formula  symmetry  theory  remark  m_e* [m_0]
Ge2 N8 Si1 Sn3  Pm  PBEsol  -  0.20
Al8As3PSb4  I-4m2  PBEsol  -  0.15
Cs1 Ge2 I6 K1  R3m  PBEsol  -  0.20
Ba3 O12 Sn2 Sr1 Zr2  I4mm  PBEsol  -  0.32
MoO3-II  P21/m  GLLB-SC  doubtful  1.05
Mo1 Se1 Te1  P-3m1  RPBE  -  0.55
MgHgI4  P21/m  PBE+D3(BJ)  -  0.31
B3PN2  Cmc21  PBEsol  -  0.38